Calculations on BC8 Sn with vdW-DF2 (remark: doubtful) yield a DOS near EF (about ±0.2 eV) of 0.344 states/eV per atom.
With DFT-PBEsol, we obtain for L12 ZrIr3(1 1 1) surface (6.9 Å film) a DOS near EF (about ±0.2 eV) of 1.216 states/eV per atom.
With r2SCAN+rVV10, we obtain for B2 RuTi(1 1 0) surface (8.7 Å film) a DOS near EF (about ±0.2 eV) of 0.650 states/eV per atom.
Calculations on ordered PdGe0.5Si0.5(1 0 0) surface (Pmn21) (5.2 Å film) with DFT-PBEsol yield a DOS near EF (about ±0.2 eV) of 0.378 states/eV per atom.
Calculations on CSi3 (R3m) with DFT-PBE yield a DOS near EF (about ±0.2 eV) of 0.220 states/eV per atom and a mean magnitude of the group velocity on the Fermi surface of 7.947 10⁵ m/s.
With DFT-PBEsol, we obtain for the (100) surface of CoPtGeSi (P21) (9.5 Å film) (remark: doubtful: the k-mesh, or the interpolation on it, may be too coarse) a DOS near EF (about ±0.2 eV) of 0.523 states/eV per atom.
With WC, we obtain for NiCu6(1 0 0) surface (C2/m) (8.4 Å film) a DOS near EF (about ±0.2 eV) of 0.447 states/eV per atom.
With DFT-PBEsol, we obtain for MoFePt2(1 1 0) surface (P4/mmm) (3.8 Å film) a DOS near EF (about ±0.2 eV) of 0.879 states/eV per atom and a maximum local spin moment of 2.985 μ_B.
With DFT-PBEsol, we obtain for Ag2PdSn(11-20) surface (P3m1) (4.6 Å film) (remark: doubtful) a DOS near EF (about ±0.2 eV) of 0.492 states/eV per atom.
Calculations on hcp Pd(0001) surface (P63/mmc) (9.1 Å film) with optB86b-vdW yield a DOS near EF (about ±0.2 eV) of 2.284 states/eV per atom.
With DFT (r2SCAN), we obtain for NiAl6(11-20) surface (R-3m) (7.1 Å film) a DOS near EF (about ±0.2 eV) of 0.422 states/eV per atom.
With DFT-PBEsol, we obtain for orthorhombic NiGe(0 0 1) surface (Pnma) (5.7 Å film) a DOS near EF (about ±0.2 eV) of 0.561 states/eV per atom.
With DFT-PBEsol, we obtain for ZnAuGe2(0 1 0) surface (Pmn21) (13.0 Å film) a DOS near EF (about ±0.2 eV) of 0.331 states/eV per atom.
Calculations on Ni3Sn3Bi(0 1 0) surface (Cm) (8.2 Å film) with DFT (r2SCAN) yield a DOS near EF (about ±0.2 eV) of 0.638 states/eV per atom.
Calculations on ordered W0.5Mo0.5N (Imm2) with r2SCAN+rVV10 yield a DOS near EF (about ±0.2 eV) of 0.515 states/eV per atom and a mean magnitude of the group velocity on the Fermi surface of 5.965 10⁵ m/s.
Calculations on ordered Zr0.5Ti0.5C(0 1 0) surface (Pmmn) (4.8 Å film) with DFT (LDA) yield a DOS near EF (about ±0.2 eV) of 0.699 states/eV per atom.
Calculations on the (110) surface of HfZrN2 (P4/mmm) (9.1 Å film) with DFT-PBE yield a DOS near EF (about ±0.2 eV) of 0.456 states/eV per atom.
With DFT (r2SCAN), we obtain for TaCo2Al(1 1 0) surface (P4/mmm) (5.9 Å film) a DOS near EF (about ±0.2 eV) of 0.747 states/eV per atom.
With DFT-PBE, we obtain for rock-salt HfC(0 0 1) surface (7.0 Å film) a DOS near EF (about ±0.2 eV) of 0.163 states/eV per atom.
With DFT-PBE, we obtain for the (010) surface of B2NAs (C2/m) (3.9 Å film) a DOS near EF (about ±0.2 eV) of 0.197 states/eV per atom.
Calculations on NbMo(1 0 0) surface (P2/m) (6.5 Å film) with DFT (r2SCAN) yield a DOS near EF (about ±0.2 eV) of 1.066 states/eV per atom.
Calculations on a nanosheet of 3R-NbSe2 (1 layer) with DFT-PBE yield a DOS near EF (about ±0.2 eV) of 0.883 states/eV per atom.
Calculations on CoNi2Al3(1 1 0) surface (P4/mmm) (8.0 Å film) with DFT-PBEsol yield a DOS near EF (about ±0.2 eV) of 0.647 states/eV per atom.
Calculations on the (100) surface of NbW2Mo3 (C2/m) (4.7 Å film) with DFT-PBEsol yield a DOS near EF (about ±0.2 eV) of 1.362 states/eV per atom.